compound	symmetry	system	theory	result
K4CaZnSe4	I222	-	HSE06	calculated band gap 3.14 eV
Cs4SnSiP4	C2	-	r²SCAN+rVV10	energy of formation -0.57 eV/atom
AgBiPo2	R-3m	-	r²SCAN+rVV10	density 9.83 g/cm³; energy above competing phases 42 meV/atom; cohesive energy 2.71 eV/atom; states at Fermi level 0.16 per eV per atom
Ba2SrBr6	I4/mmm	-	r²SCAN+rVV10	net moment 0.00 μB/atom
K2Pb2O3	I2_13	-	r2SCAN	electronic permittivity 4.84
ScAlN2	Pmc2_1	-	HSE06	calculated least direct gap 4.27 eV
Li2PdPt	Imm2	-	r2SCAN	density 9.60 g/cm³; energy above competing phases -1 meV/atom; states at Fermi level 0.30 per eV per atom
Pb2SeBr2	Pnma	-	r2SCAN	electronic permittivity 7.71
Sr2O(CN2)	R-3m	-	r2SCAN	static permittivity 11.0
Rb2P3	Fmmm	-	r2SCAN	hole mass in the heaviest direction 1.70 mₑ; holes' distance to the next band at their edge 0.87 eV; complexity factor of the electrons 1.3
Rh4InAs3	Imm2	-	r2SCAN	volume 16.4 Å³/atom
Fr2YAcS4	R-3m	-	r2SCAN	electronic permittivity 4.48; lowest optical vibration 32 cm⁻¹; top vibration frequency 277 cm⁻¹
RbCu2Si	R-3m	-	PBEsol	energy of formation -0.03 eV/atom
Rb3Au4	R-3m	-	r²SCAN+rVV10	density 8.33 g/cm³; energy above competing phases 103 meV/atom; cohesive energy 2.71 eV/atom; states at Fermi level 0.22 per eV per atom
tetragonal potassium azide	I4/mcm	-	HSE06	net moment 0.00 μB/atom
Ca2PdTiO6	P2_1/m	-	r2SCAN	density 4.87 g/cm³; energy above competing phases 18 meV/atom; cohesive energy 5.55 eV/atom
NiV3S6	P-1	-	r2SCAN	density 4.01 g/cm³; energy above competing phases 36 meV/atom; cohesive energy 4.65 eV/atom; states at Fermi level 0.42 per eV per atom
MgNpO4	Cmmm	-	derived from harmonic phonons (r²SCAN, with PBE+U's Born charges)	harmonic heat capacity per volume at 298 K by r2SCAN 2.63 MJ/(m³·K)
Sr2GeO4	Pna21	-	r²SCAN, of the electrons alone, at long wavelengths	refractive index 1.792; birefringence 0.025
Be2Al2S5	P1	-	r2SCAN	volume 18.3 Å³/atom
Al2CF2	P3m1	-	the Bethe-Salpeter equation (on r²SCAN's bands)	binding energy of the lowest singlet exciton by the Bethe-Salpeter equation 0.336 eV; height of the lowest singlet exciton above the lowest triplet 16.8 meV
Ti3Ir2PdGa3	P-62m	-	r2SCAN	energy above competing phases -25 meV/atom
CsGeF3	R3m	-	HSE06	volume 22.7 Å³/atom
SrZn2Sn2	I4/mmm	wavelength: 800, thickness: 10	PBEsol, from the optical spectrum	plasma energy of the free electrons 5.30 eV